MgTeO$_{4}$ (P2/c), C dopant on an O site, 4g site at (0.28, 0.4, 0.07); r2SCAN with HSE06 band edges; unpaired-electron count n$_{unp}$ at a net charge of +2 0.00; unpaired-electron count n$_{unp}$ at a net charge of +1 1; unpaired-electron count n$_{unp}$ at a net charge of 0 0.00; unpaired-electron count n$_{unp}$ at a net charge of -2 0.00
Al$_{4}$GeO$_{8}$ (C2/m), Cl dopant on an O site, on the 4i (0.44, 0, 0.08) site; r2SCAN with HSE06 band edges; unpaired-electron count n$_{unp}$ at a net charge of +1 0.00; unpaired-electron count n$_{unp}$ at a net charge of 0 1; unpaired-electron count n$_{unp}$ at a net charge of -1 0.00
Na3Cd2AsO6 (C2/m), Mo on As's site; r2SCAN with HSE06 band edges (remark: further charges may be stable); unpaired-electron count n$_{unp}$ at a net charge of +1 0.00; unpaired-electron count n$_{unp}$ at a net charge of 0 1
Sb$_{2}$S$_{3}$O$_{12}$ (P2$_{1}$/c), N dopant on an O site, reduced coordinates (0.16, 0.56, 0.4), position 4e; r2SCAN with HSE06 band edges; unpaired-electron count n$_{unp}$ at a net charge of +1 0.00; unpaired-electron count n$_{unp}$ at a net charge of 0 1; unpaired-electron count n$_{unp}$ at a net charge of -1 0.00
GaInZnO$_{4}$ (R3m), Sb dopant on a Ga site; r2SCAN with HSE06 band edges; unpaired-electron count n$_{unp}$ at a net charge of +2 0.00; unpaired-electron count n$_{unp}$ at a net charge of +1 1; unpaired-electron count n$_{unp}$ at a net charge of 0 0.00
InCuGeSe$_{4}$ (I-4), Ge-on-In antisite defect; r2SCAN+rVV10 with HSE06 band edges; unpaired-electron count n$_{unp}$ at a net charge of +1 0.00; unpaired-electron count n$_{unp}$ at a net charge of 0 1; unpaired-electron count n$_{unp}$ at a net charge of -1 0.00
Ga$_{2}$BaGe$_{2}$O$_{8}$ (P2$_{1}$/c), K dopant on a Ba site; r2SCAN with HSE06 band edges (remark: further charges may be stable); unpaired-electron count n$_{unp}$ at a net charge of 0 1; unpaired-electron count n$_{unp}$ at a net charge of -1 0.00
Mo$_{3}$Bi$_{10}$O$_{24}$ (C2), N dopant on an O site, Wyck. 4c, x/a = 0.18, y/b = 0.14, z/c = 0.84; r2SCAN with HSE06 band edges (remark: further charges may be stable); unpaired-electron count n$_{unp}$ at a net charge of +3 0.00; unpaired-electron count n$_{unp}$ at a net charge of +2 1; unpaired-electron count n$_{unp}$ at a net charge of -1 0.00
Ga$_{2}$BaSi$_{2}$O$_{8}$ (C2/c), Cr dopant on a Ga site, site (0.13, 0.43, 0.89), multiplicity 8, Wyckoff letter f; r2SCAN with HSE06 band edges; unpaired-electron count n$_{unp}$ at a net charge of +3 0.00; unpaired-electron count n$_{unp}$ at a net charge of +2 1; unpaired-electron count n$_{unp}$ at a net charge of +1 2; unpaired-electron count n$_{unp}$ at a net charge of 0 3; unpaired-electron count n$_{unp}$ at a net charge of -1 4; unpaired-electron count n$_{unp}$ at a net charge of -2 3
Ti$_{3}$Pb$_{2}$O$_{8}$ (C2/m), Ti interstitial; r2SCAN+rVV10 with HSE06 band edges (remark: further charges may be stable); unpaired-electron count n$_{unp}$ at a net charge of +4 0.00; unpaired-electron count n$_{unp}$ at a net charge of +3 1
beta-TaLi$_{3}$O$_{4}$, N dopant on an O site, site (0.17, 0.38, 0.86), multiplicity 8, Wyckoff letter f; r2SCAN with HSE06 band edges; unpaired-electron count n$_{unp}$ at a net charge of +3 0.00; unpaired-electron count n$_{unp}$ at a net charge of +2 1; unpaired-electron count n$_{unp}$ at a net charge of +1 0.00; unpaired-electron count n$_{unp}$ at a net charge of 0 1; unpaired-electron count n$_{unp}$ at a net charge of -1 0.00
MgAl2TiO6 (R3), Li on Mg's site; r2SCAN with HSE06 band edges (remark: further charges may be stable); unpaired-electron count n$_{unp}$ at a net charge of 0 1; unpaired-electron count n$_{unp}$ at a net charge of -1 0.00
InSiS$_{3}$ (C2/m), P dopant on a S site, on the 4i (0.31, 0, 0.11) site; r2SCAN+rVV10 with HSE06 band edges; unpaired-electron count n$_{unp}$ at a net charge of +3 0.00; unpaired-electron count n$_{unp}$ at a net charge of +1 0.00; unpaired-electron count n$_{unp}$ at a net charge of 0 1; unpaired-electron count n$_{unp}$ at a net charge of -1 0.00
AlInAs$_{2}$ (R3m), As vacancy, 3a (0, 0, 0.62); r2SCAN+rVV10 with HSE06 band edges; unpaired-electron count n$_{unp}$ at a net charge of +1 0.00; unpaired-electron count n$_{unp}$ at a net charge of 0 1; unpaired-electron count n$_{unp}$ at a net charge of -1 0.00
CuMg2GaSe4 (I-42m), Zn on Ga's site; r2SCAN with HSE06 band edges (remark: further charges may be stable); unpaired-electron count n$_{unp}$ at a net charge of 0 1; unpaired-electron count n$_{unp}$ at a net charge of -1 0.00
Zn$_{2}$MgSe$_{3}$ (Cc), Se interstitial; r2SCAN with HSE06 band edges (remark: further charges may be stable); unpaired-electron count n$_{unp}$ at a net charge of +1 1; unpaired-electron count n$_{unp}$ at a net charge of 0 0.00; unpaired-electron count n$_{unp}$ at a net charge of -2 0.00